Calculated properties

[DFT-r2SCAN] AlTi (P4/mmm, No. 123), L1_0 structure, uniaxial strain normal to (100), lateral lattice fixed (remark: run without spin, though a magnetic state lies lower at the highest stress): length of the most stretched Ti–Ti bond at 15% tensile strain = 3.029 angstrom, length of the most stretched Ti–Ti bond at 18% tensile strain = 3.074 angstrom